Simulation summary

r2SCAN meta-GGA predicts that Pd substituting for Hf at the I2 intrinsic stacking fault on (0001) in hafnium [P6₃/mmc] has a d_min(Pd–X) at the site nearest the fault plane, X = any neighboring atom of 3.058 Å, a Pd nearest-neighbour distance far from the fault plane of 3.066 Å and a relaxation volume far from the fault of -9.3 Å³.